Computed values

## InCoY2C (P4/mmm)
r2SCAN results
unscreened Drude ħω_p: 2.62 eV
minimum unscreened ħω_p over polarizations: 2.40 eV
lowest-energy plasmon: 14.07 eV
solar energy absorption of an opaque layer: 46 %
daylight transmittance of a 10 nm film: 27 %
hyperbolic bandwidth: 0.00 eV

## Al3RuSc4 (P4/mmm)
r2SCAN results
unscreened Drude ħω_p: 3.11 eV
minimum unscreened ħω_p over polarizations: 2.99 eV
lowest-energy plasmon: 14.23 eV
solar energy absorption of an opaque layer: 46 %
daylight transmittance of a 10 nm film: 19 %
hyperbolic bandwidth: 0.00 eV